{"compound": "FeTaLiGe", "space_group": "F-43m, no. 216", "method": "r2SCAN+rVV10", "formation energy [eV/atom]": -0.19}
{"compound": "PbBa2", "space_group": "C2/m, no. 12", "observed": "PbBa2 (Pnma): formation enthalpy = -201 kJ/mol, or -0.694 eV/atom", "method": "DFT-HSE06", "formation energy [eV/atom]": -0.63}
{"compound": "TiSn3Ge4O16", "space_group": "P2", "method": "DFT-r2SCAN", "formation energy [eV/atom]": -1.99}
{"compound": "ordered In0.5Ga0.125Al0.375TeI0.5Br0.5", "space_group": "P3m1, no. 156", "method": "r2SCAN+rVV10", "formation energy [eV/atom]": -0.65}
{"compound": "Cu3Se4", "space_group": "Amm2, no. 38", "method": "DFT-r2SCAN", "formation energy [eV/atom]": -0.10}
{"compound": "Sc2PbBa2S6", "space_group": "C2/c, no. 15", "method": "DFT-r2SCAN", "formation energy [eV/atom]": -2.01}
{"compound": "Sn2Ge", "space_group": "P42/ncm", "method": "DFT-r2SCAN", "formation energy [eV/atom]": 0.04}
{"compound": "rhombohedral antimony(III) selenide", "observed": "Sb2Se3 (Pnma): formation enthalpy = -128.7 kJ/mol (298.15 K, weighted average of two determinations, calorimetry)", "method": "r2SCAN+rVV10", "formation energy [eV/atom]": -0.27}
{"compound": "SrC3Cl", "space_group": "P2_1/m, no. 11", "method": "DFT-r2SCAN", "formation energy [eV/atom]": -0.91}
{"compound": "Au6Pd4Po4Te7", "space_group": "C2/m, no. 12", "method": "r2SCAN+rVV10", "formation energy [eV/atom]": -0.10}
{"compound": "ordered Cd0.5Zn0.5As2", "space_group": "F222, no. 22", "method": "r2SCANh", "formation energy [eV/atom]": -0.16}
{"compound": "Bi8SiF6", "space_group": "C2/c", "method": "DFT-r2SCAN", "formation energy [eV/atom]": -1.54}